First-principles data

* monolayer of In2SSe2 adopting the α-In2Se3 structure, layer sequence Se–In–Se–In–S from top to bottom, polar form = the one with the fourfold metal at the bottom, this one polar too but AbBaC-stacked, on a lattice relaxed for itself: GGA-PBEsol (remark: not checked against measurements) energy relative to the polar form 4.89 meV per 5-atom cell